First-principles data

Calculations on decohesion at a (100) layer of interstitial boron atoms in copper (Cu) (space group Fm-3m) (B areal density 3.92 nm⁻², i.e. 1 per 4 in-plane primitive cells, uncharged cell, interlayer spacing 1.79 Å at the cut) with r2SCAN+rVV10 on r2SCAN geometries (remark: not checked against measurements) yield a segregation energy per B atom from the bulk to the relaxed fracture surface (negative for an embrittler) of -0.92 eV, a relative change in relaxed W_sep vs. the pure crystal of -14.2 % and a Griffith work of fracture after relaxation (both fracture surfaces together) of 3.49 J m⁻².